Calculated properties

thermal ALD recipe for Pt on Pt(111) (Pt(acac)2 dose, purge, H$_2$O$_2$ dose, purge), doses: 10 Pa for 2 s then 100 Pa for 10 s, with 5 s purges, acac: acetylacetonate; a mean-field microkinetic model on RPBE//rev-vdW-DF2 (worse than guessing on published processes) (remark: this model missed its lab check; the model has no sink for the precursor's carbon, so any that stays limits growth; saturation is unsure, as dense layers rebuild the surface; etching; that may be false, as this functional puts deposition too far uphill; etching may be this functional's error); net growth per cycle of platinum at a deposition temperature of 300 °C -1.2 atoms/nm²; net growth per cycle of platinum at a deposition temperature of 400 °C -7.5 atoms/nm²
Pt(CH$_2$CHCH$_2$)$_2$–purge–Si$_2$H$_6$–purge sequence for thermal ALD of PtSi on the Si-terminated PtSi(011) substrate (lattice constants b < a < c), doses: 10 Pa for 2 s then 100 Pa for 10 s, with 5 s purges; a mean-field microkinetic model on rev-vdW-DF2 (worse than guessing on published processes) (remark: this model missed its lab check; growth from the precursor alone may be false; the model has no sink for the precursor's carbon, so any that stays limits growth; saturation is unsure, as dense layers rebuild the surface; self-limited growth; the deposit may be partly another silicide or the metal); net growth per cycle of platinum at a deposition temperature of 100 °C 1.4 atoms/nm²; net growth per cycle of silicon at a deposition temperature of 100 °C 1.2 atoms/nm²